Calculated properties

crystal; symmetry; functional; formation energy [eV/atom]
Pt5Co; P-62m, #189; r2SCAN; -0.01